Task: estimate the optB88-vdW//rev-vdW-DF2 result for Ir(C2H4)2Cp adsorbed on Ir(111) precovered with 1.9 (Cp) per nm² (simulation cell of 1.61 nm² in the surface plane) (remark: the same calculation in rev-vdW-DF2 missed its lab check on clean surfaces; the layer has a lower arrangement that the search missed).
Answer: formation energy (against Ir(C2H4)2Cp(g)) -1.22 eV

Task: estimate the HISS result for an O vacancy holding one H in amorphous In-Si oxide (In:Si = 5:1) (site-averaged, E_F at the CBM, relative to ½O2 and ½H2) (remark: a learned potential made the glass; not checked against measurements; some of its traps are shallow in r2SCAN, and may ionise in a larger cell; at some sites another trap is over 1 eV lower).
Answer: E_f (q = -1) 4.96 eV

Task: estimate the rev-vdW-DF2 result for CHOH adsorbed on Mo(321) precovered with 7.2 Cl per nm² (1.11 nm² cell) (remark: this method missed its lab check on clean surfaces).
Answer: formation energy relative to CH4(g), H2O(g) and H2(g) 1.27 eV and ΔΔE_ads vs. clean surface (positive = weaker binding) 0.36 eV

Task: estimate the r²SCAN+rVV10//rev-vdW-DF2 result for atomic H adsorbed on Ru/Si-terminated CsCl-type RuSi(110) precovered with 6.2 CO per nm² (0.97 nm² cell) (remark: the same calculation in rev-vdW-DF2 missed its lab check on clean surfaces).
Answer: E_form (ref. H2(g)) -0.30 eV and ΔΔE_ads vs. clean surface (positive = weaker binding) -0.02 eV

Q: What does RPBE//rev-vdW-DF2 give for CH3CHOH/Pt(111) (remark: the same calculation in rev-vdW-DF2 missed its lab check)?
A: The formation energy relative to CH4(g), H2O(g) and H2(g) is 2.23 eV.

Q: What does RPBE//rev-vdW-DF2 give for atomic O coadsorbed with 9.4 preadsorbed CO per nm² on Rh(211) (simulation cell of 1.07 nm² in the surface plane) (remark: the same calculation in rev-vdW-DF2 missed its lab check on clean surfaces)?
A: The E_f (vs. H2O(g), H2(g)) is 1.65 eV and the ΔΔE_ads vs. clean surface (positive = weaker binding) is 1.28 eV.

Task: estimate the rev-vdW-DF2 result for Ta(CH2)(CH3) adsorbed on the N-terminated (10-11) surface of ε-TaN (remark: this method missed its lab check; some starts fell apart, so it may be short-lived).
Answer: formation energy relative to Ta(s), CH4(g) and H2(g) 0.65 eV

Task: estimate the HISS result for O_i near the interfaces of Hf0.5Zr0.5O2 with a SiO2 interlayer on Si(001) (1.9 Å into the amorphous Hf0.5Zr0.5O2 from interface 3, the second interface of SiO2 with Hf0.5Zr0.5O2, bonded to 1 Hf + 1 O + 1 Zr at charge 0, bonded to 1 Hf + 1 Zr at charge -2, Fermi level at the VBM of Si, against O2 molecules) (remark: one site in one model; includes a wider rearrangement of the stack; the defect moves or rebonds away from this site; not converged with the cell's size; its depth differs with its charge; not checked against measurements).
Answer: E_f (q = -2) -2.34 eV

Q: What does rev-vdW-DF2 give for CH3NC(CH3)N/NiAl(100) (Al-terminated) (remark: this method missed its lab check)?
A: The formation energy relative to CH4(g), NH3(g) and H2(g) is 0.92 eV.

Q: What does RPBE//rev-vdW-DF2 give for SiBrI2 on a ScSi(010) surface terminated by both Sc and Si atoms (indexed with c < a < b) (remark: the same calculation in rev-vdW-DF2 missed its lab check; some starts fell apart, so it may be short-lived)?
A: The energy of formation from HBr(g), SiH4(g), HI(g) and H2(g) is -3.78 eV.

Q: What does HISS give for In on Si's site near the interface of amorphous SiO2 on amorphous InGaZnO4 (0.3 Å into the amorphous SiO2 from interface 2, at a site bonded to 4 O, Fermi level at the VBM of amorphous InGaZnO4, against tetragonal In and Si) (remark: one site in one model; a hybrid's energy for a metal is a doubtful reference; not checked against measurements)?
A: The E_f (q = +1) is 5.64 eV, the E_f (q = 0) is 6.52 eV and the E_f (q = -1) is 7.86 eV.

Task: estimate the r²SCAN result for an O interstitial near where Al2O3 meets the (0001) face of Al0.25Ga0.75N (0.5 Å into the Al0.25Ga0.75N from interface 1, the Ga face, (0001), of Al0.25Ga0.75N against Al2O3, bonded to 1 Al + 3 Ga at charge +2, bonded to 1 Al + 2 Ga at charge -2, Fermi level at the VBM of Al0.25Ga0.75N, against O2 molecules) (remark: one site in one model; includes a wider rearrangement of the stack; the defect moves or rebonds away from this site; its depth differs with its charge; not checked against measurements).
Answer: E_f (q = -2) 5.44 eV